Calculated properties

## Gd2TiO5 (gadolinium titanium oxide) (P2_1/c)
r²SCAN results
shear modulus of elasticity: 37.0 GPa
modulus of elasticity: 100 GPa
Poisson's ratio (μ): 0.35
ρ: 6.39 g cm⁻³
modulus of hydrostatic compression: 105 GPa
A_U: 5.0

## Sc-Ni-Al compound Sc4NiAl12 (Im-3m)
r²SCAN results
shear modulus of elasticity: 73.6 GPa
modulus of elasticity: 176 GPa
Poisson's ratio (μ): 0.20
ρ: 3.27 g cm⁻³
modulus of hydrostatic compression: 97.5 GPa
A_U: 0.00

## Dy-Mn compound DyMn12 (I-4m2)
r²SCAN results
shear modulus of elasticity: 61.4 GPa
modulus of elasticity: 141 GPa
Poisson's ratio (μ): 0.15
ρ: 6.61 g cm⁻³
modulus of hydrostatic compression: 67.2 GPa
A_U: 0.32

## Sc-Hf-Zr compound Sc8HfZr2 (C2/m)
r²SCAN results
shear modulus of elasticity: 29.0 GPa
modulus of elasticity: 74.6 GPa
Poisson's ratio (μ): 0.29
ρ: 4.47 g cm⁻³
modulus of hydrostatic compression: 58.5 GPa
A_U: 1.2

## La-Pd-Au compound La2Pd2Au3 (C2/m)
r²SCAN results
shear modulus of elasticity: 26.2 GPa
modulus of elasticity: 72.3 GPa
Poisson's ratio (μ): 0.38
ρ: 11.8 g cm⁻³
modulus of hydrostatic compression: 101 GPa
A_U: 0.98

## Co2Ni5Pt5 (C2/m)
r²SCAN results
shear modulus of elasticity: 94.2 GPa
modulus of elasticity: 249 GPa
Poisson's ratio (μ): 0.32
ρ: 15 g cm⁻³
modulus of hydrostatic compression: 232 GPa
A_U: 0.66

## Ca2Ni3RuSi4 (P-4m2)
r²SCAN results
shear modulus of elasticity: 67.4 GPa
modulus of elasticity: 172 GPa
Poisson's ratio (μ): 0.27
ρ: 5.10 g cm⁻³
modulus of hydrostatic compression: 126 GPa
A_U: 0.23

## CuZn2AlTe4 (I-42m)
r2SCAN+rVV10 results
shear modulus of elasticity: 26.2 GPa
modulus of elasticity: 67.8 GPa
Poisson's ratio (μ): 0.30
ρ: 5.51 g cm⁻³
modulus of hydrostatic compression: 55.3 GPa
A_U: 0.71

## TaSe2 (P-6m2)
r2SCAN+rVV10 results
shear modulus of elasticity: 28.3 GPa
modulus of elasticity: 70.6 GPa
Poisson's ratio (μ): 0.25
ρ: 8.42 g cm⁻³
modulus of hydrostatic compression: 36.0 GPa
A_U: 4.6
lab value: density = 8.665 g/cm³ (4Ha); TaSe2 (phase not stated): bulk modulus = 44 GPa

## Ca2MnN3 (calcium manganese nitride) (C2/c)
r²SCAN results
shear modulus of elasticity: 48.2 GPa
modulus of elasticity: 125 GPa
Poisson's ratio (μ): 0.29
ρ: 3.65 g cm⁻³
modulus of hydrostatic compression: 97.0 GPa
A_U: 1.5

## tetragonal molybdenum nickel boride
r²SCAN results
shear modulus of elasticity: 163 GPa
modulus of elasticity: 417 GPa
Poisson's ratio (μ): 0.28
ρ: 8.80 g cm⁻³
modulus of hydrostatic compression: 312 GPa
A_U: 0.88
lab value: Mo2NiB2 (Immm): density = 8.4 g/cm³

## Sr3Pd4Si4 (strontium palladium silicide) (Immm)
r²SCAN results
shear modulus of elasticity: 38.5 GPa
modulus of elasticity: 100 GPa
Poisson's ratio (μ): 0.31
ρ: 5.77 g cm⁻³
modulus of hydrostatic compression: 84.6 GPa
A_U: 0.12

## Rh2AuGe (rhodium gold germanide) (P4/mmm)
r²SCAN results
shear modulus of elasticity: 60.0 GPa
modulus of elasticity: 163 GPa
Poisson's ratio (μ): 0.36
ρ: 13.4 g cm⁻³
modulus of hydrostatic compression: 195 GPa
A_U: 0.11

## rubidium metaborate (R-3c)
r²SCAN results
shear modulus of elasticity: 12.3 GPa
modulus of elasticity: 32.9 GPa
Poisson's ratio (μ): 0.33
ρ: 3.30 g cm⁻³
modulus of hydrostatic compression: 28.4 GPa
A_U: 1.1

## Ce3TiSb5 (P63/mcm)
r2SCAN+rVV10 results
shear modulus of elasticity: 39.2 GPa
modulus of elasticity: 97.9 GPa
Poisson's ratio (μ): 0.25
ρ: 7.47 g cm⁻³
modulus of hydrostatic compression: 64.9 GPa
A_U: 0.04

## C10H9ClO3 (P-1)
r2SCAN+rVV10 results
shear modulus of elasticity: 6.0 GPa
modulus of elasticity: 16.0 GPa
Poisson's ratio (μ): 0.32
ρ: 1.60 g cm⁻³
modulus of hydrostatic compression: 13.3 GPa
A_U: 5.6

## Al2Te2Se (Imm2)
r2SCAN+rVV10 results
shear modulus of elasticity: 18.9 GPa
modulus of elasticity: 46.9 GPa
Poisson's ratio (μ): 0.24
ρ: 4.33 g cm⁻³
modulus of hydrostatic compression: 28.8 GPa
A_U: 1.4

## Nb2CuC (P63/mmc)
r²SCAN results
shear modulus of elasticity: 49.2 GPa
modulus of elasticity: 136 GPa
Poisson's ratio (μ): 0.38
ρ: 7.77 g cm⁻³
modulus of hydrostatic compression: 188 GPa
A_U: 1.4

## Ca-Pd-Bi compound CaPd6Bi (P4/mmm)
r²SCAN results
shear modulus of elasticity: 43.7 GPa
modulus of elasticity: 118 GPa
Poisson's ratio (μ): 0.34
ρ: 10.8 g cm⁻³
modulus of hydrostatic compression: 126 GPa
A_U: 0.57

## Na2Mg(SO4)2·16H2O (P-1)
r2SCAN+rVV10 results
shear modulus of elasticity: 9.8 GPa
modulus of elasticity: 26.4 GPa
Poisson's ratio (μ): 0.35
ρ: 1.68 g cm⁻³
modulus of hydrostatic compression: 28.2 GPa
A_U: 0.84

## SbAs2Se6 (C2/c)
r2SCAN+rVV10 results
shear modulus of elasticity: 18.1 GPa
modulus of elasticity: 44.9 GPa
Poisson's ratio (μ): 0.24
ρ: 5.43 g cm⁻³
modulus of hydrostatic compression: 25.0 GPa
A_U: 1.3

## Zr3InS (zirconium indium sulfide) (Cmcm)
r²SCAN results
shear modulus of elasticity: 51.0 GPa
modulus of elasticity: 134 GPa
Poisson's ratio (μ): 0.31
ρ: 6.61 g cm⁻³
modulus of hydrostatic compression: 119 GPa
A_U: 1.5

## Sc2AuGe2 (scandium gold germanide) (P4/mbm)
r²SCAN results
shear modulus of elasticity: 54.8 GPa
modulus of elasticity: 140 GPa
Poisson's ratio (μ): 0.28
ρ: 7.77 g cm⁻³
modulus of hydrostatic compression: 107 GPa
A_U: 0.40

## Sr4Pd2Ga3 (C2/m)
r²SCAN results
shear modulus of elasticity: 17.3 GPa
modulus of elasticity: 44.9 GPa
Poisson's ratio (μ): 0.30
ρ: 5.18 g cm⁻³
modulus of hydrostatic compression: 36.2 GPa
A_U: 0.90